First-principles data

* α-cristobalite SiO2(101) surface with 4.9 OCH3/nm², band of the antisymmetric deformation of CH3 bonded to O (mixed with the umbrella of CH3 bonded to O; 16 modes per cell), 1.6 nm² cell: r²SCAN+rVV10 (remark: not checked against measurements) IR intensity per cell with the field normal to the surface 35 km/mol
* otherwise H-covered Si(001)-2×1, band of the bend of SiH bonded to Ge and two Si (2 modes per cell) at the reacting site after the step SiH4(g) → SiH3* + H* (at the two atoms of one dimer (bare Si and bare Ge)), 2.4 nm² cell: r²SCAN+rVV10 (remark: not checked against measurements; this method's intensities are noisy on Si and Ge, and weak ones by twofold or more; the product may have lower forms) IR intensity per cell with the field normal to the surface 0.5 km/mol